DFT results

formula & space group & case & theory & formation energy E$_f$ [eV] \\
\hline
tetragonal CdBe$_4$Te$_5$ & No. 82 & neutral vacancy on the tellurium sublattice, tellurium chemical potential at its upper limit & r2SCAN+rVV10 & 3.41 \\
orthorhombic K$_2$NiAs$_2$ & No. 63 & neutral vacancy on the nickel sublattice, nickel chemical potential at its upper limit & DFT-r2SCAN & 0.88 \\
monoclinic ordered CuGaTe$_{1.5}$Se$_{0.5}$ & No. 5 & neutral vacancy on the copper sublattice, copper chemical potential at its upper limit & r2SCAN+rVV10 & 0.11 \\
trigonal BaGe$_4$O$_9$ & No. 150 & neutral vacancy on the germanium sublattice, germanium chemical potential at its upper limit & DFT-r2SCAN & 8.73 \\